Calculated properties

compound; space group; functional; spin moment of Cu [μB]
CuSr2O2Br2; I4/mmm; DFT (LDA); 0.00